Calculated properties

Task: estimate the result of a mean-field microkinetic model on optB88-vdW//rev-vdW-DF2 (worse than guessing on published processes) for thermal ALD of Ni on Ni(111) from Ni(tmeda)Cl2, then chd (doses: 10 Pa for 2 s then 100 Pa for 10 s, with 5 s purges, chd: 1,3-cyclohexadiene, tmeda: tetramethylethylenediamine) (remark: this model missed its lab check; the model has no sink for the precursor's carbon, so any that stays limits growth).
Answer: minimum ALD-window substrate temperature (50–400 °C scanned) 175 °C